Simulation summary

ordered W0.5Mo0.5Ru3 (Amm2), neutral ruthenium on the tungsten site, -4.5% biaxial strain in the (11-20) plane, 32-atom supercell; DFT (PBE); mean outward shift of the defect site's first shell of neighbours -0.016 Å; largest shift of a host atom 0.030 Å